DFT results

V3ZrS5Te3 [P3m1, #156] by rVV10 → heat of formation -0.83 eV per atom
Tl2PdCl3Br [Amm2, #38] by DFT-r2SCAN → heat of formation -0.97 eV per atom
ordered Hf0.25Zr0.75H2 [I4/mmm, #139] by LAK (remark: doubtful: it includes the strain energy of another functional's geometry) → heat of formation -0.57 eV per atom
Cd2BiSbO6 [R-3, #148] by DFT-r2SCAN → heat of formation -1.38 eV per atom
titanium nickel platinum germanide (Ti4Ni3PtGe4) [P-43m, #215] by DFT-r2SCAN → heat of formation -0.79 eV per atom
Al-La-Zn compound Al2LaZn3 [P6/mmm, #191] by DFT-PBEsol → heat of formation -0.27 eV per atom
barium titanium tantalum oxide (Ba2TiTaO6) [Fm-3m, #225] by DFT-HSE06 (remark: doubtful: it includes the strain energy of another functional's geometry) → heat of formation -3.17 eV per atom
TiIr [Cmcm] by MACE-MPA-0 (machine-learned potential) → heat of formation -0.87 eV per atom